Simulation summary

r2SCAN's bands fitted to HSE06's (with spin-orbit coupling) gives AuSi2P3 in Cc (temperature: 600, bands: hse06, carriers: electrons, doping: 19) a HSE06 band gap of the underlying bands, including spin–orbit coupling of 0.67 eV.
r2SCAN's bands fitted to HSE06's (with spin-orbit coupling) predicts that CuAgAsP3 in P21/c (temperature: 600, bands: hse06, carriers: electrons, doping: 19) has a HSE06 band gap of the underlying bands, including spin–orbit coupling of 0.85 eV.
r2SCAN's bands fitted to HSE06's (with spin-orbit coupling) gives SrLa2C6 in P21 a HSE06 band gap of the underlying bands, including spin–orbit coupling of 1.69 eV.
r2SCAN's bands fitted to HSE06's (with spin-orbit coupling) gives MgSn4Te5 in I4/m (temperature: 600, bands: hse06, carriers: holes, doping: 19) a HSE06 band gap of the underlying bands, including spin–orbit coupling of 0.24 eV.
r2SCAN's bands fitted to HSE06's (with spin-orbit coupling) gives Bi2AsS2 in C2/m a HSE06 band gap of the underlying bands, including spin–orbit coupling of 0.12 eV.
r2SCAN's bands fitted to HSE06's (with spin-orbit coupling) gives Bi2Nb3Te5 in I-43m (temperature: 600, bands: hse06, carriers: holes, doping: 19) a HSE06 band gap of the underlying bands, including spin–orbit coupling of 0.83 eV.
r2SCAN's bands fitted to HSE06's (with spin-orbit coupling) gives Ag2ZnO2 in C2/c a HSE06 band gap of the underlying bands, including spin–orbit coupling of 1.37 eV.
r2SCAN's bands fitted to HSE06's (with spin-orbit coupling) gives TlCuZrSe3 in Cmcm (temperature: 600, bands: hse06, carriers: electrons, doping: 19) a HSE06 band gap of the underlying bands, including spin–orbit coupling of 0.98 eV.
r2SCAN's bands fitted to HSE06's (with spin-orbit coupling) predicts that NaCu3O2 in Ibam (temperature: 900, bands: hse06, carriers: electrons, doping: 19) has a HSE06 band gap of the underlying bands, including spin–orbit coupling of 2.23 eV.
r2SCAN's bands fitted to HSE06's (with spin-orbit coupling) predicts that ZrPtPb in F-43m (temperature: 900, bands: hse06, carriers: holes, doping: 19) has a HSE06 band gap of the underlying bands, including spin–orbit coupling of 0.97 eV.
r2SCAN's bands fitted to HSE06's (with spin-orbit coupling) predicts that Ba3SnS in Pnma (temperature: 600, bands: hse06, carriers: holes, doping: 19) has a HSE06 band gap of the underlying bands, including spin–orbit coupling of 1.04 eV.
r2SCAN's bands fitted to HSE06's (with spin-orbit coupling) gives CsGaSb4 in Pnma (temperature: 600, bands: hse06, carriers: electrons, doping: 19) a HSE06 band gap of the underlying bands, including spin–orbit coupling of 0.78 eV.
r2SCAN's bands fitted to HSE06's (with spin-orbit coupling) predicts that Tl2ZnSiTe4 in I-42m (temperature: 600, bands: hse06, carriers: holes, doping: 19) has a HSE06 band gap of the underlying bands, including spin–orbit coupling of 0.74 eV.
r2SCAN's bands fitted to HSE06's (with spin-orbit coupling) predicts that LaCuZnP2 in P3m1 (temperature: 900, bands: hse06, carriers: electrons, doping: 19) has a HSE06 band gap of the underlying bands, including spin–orbit coupling of 0.48 eV.
r2SCAN's bands fitted to HSE06's (with spin-orbit coupling) predicts that Sr3SnI2 in C2/m (temperature: 900, bands: hse06, carriers: electrons, doping: 19) has a HSE06 band gap of the underlying bands, including spin–orbit coupling of 0.71 eV.
r2SCAN's bands fitted to HSE06's (with spin-orbit coupling) predicts that Cu2MoO4 in P2/c (temperature: 900, bands: hse06, carriers: holes, doping: 19) has a HSE06 band gap of the underlying bands, including spin–orbit coupling of 2.13 eV.
r2SCAN's bands fitted to HSE06's (with spin-orbit coupling) gives Bi4CuGeIr7Te3Se8 in R3 (temperature: 600, bands: hse06, carriers: electrons, doping: 19) a HSE06 band gap of the underlying bands, including spin–orbit coupling of 0.94 eV.
r2SCAN's bands fitted to HSE06's (with spin-orbit coupling) gives Ag2ZnGeTe4 in Pc a HSE06 band gap of the underlying bands, including spin–orbit coupling of 0.96 eV.
r2SCAN's bands fitted to HSE06's (with spin-orbit coupling) predicts that Na5SrNbP4 in Cmc2_1 (temperature: 900, bands: hse06, carriers: holes, doping: 19) has a HSE06 band gap of the underlying bands, including spin–orbit coupling of 2.13 eV.
r2SCAN's bands fitted to HSE06's (with spin-orbit coupling) gives chalcopyrite InGaP2 in I-42d (temperature: 300, bands: hse06, carriers: holes, doping: 19) a HSE06 band gap of the underlying bands, including spin–orbit coupling of 2.02 eV.
r2SCAN's bands fitted to HSE06's (with spin-orbit coupling) gives Ir2Si3S3 in R-3 (temperature: 900, bands: hse06, carriers: holes, doping: 19) a HSE06 band gap of the underlying bands, including spin–orbit coupling of 1.76 eV.
r2SCAN's bands fitted to HSE06's (with spin-orbit coupling) predicts that TlAgBi2Se4 in R-3m (temperature: 600, bands: hse06, carriers: electrons, doping: 19) has a HSE06 band gap of the underlying bands, including spin–orbit coupling of 0.34 eV.
r2SCAN's bands fitted to HSE06's (with spin-orbit coupling) predicts that Au3InO6 in C2/m (temperature: 900, bands: hse06, carriers: electrons, doping: 19) has a HSE06 band gap of the underlying bands, including spin–orbit coupling of 2.54 eV.
r2SCAN's bands fitted to HSE06's (with spin-orbit coupling) gives Ga2Se5 in I4/m (temperature: 900, bands: hse06, carriers: holes, doping: 19) a HSE06 band gap of the underlying bands, including spin–orbit coupling of 2.33 eV.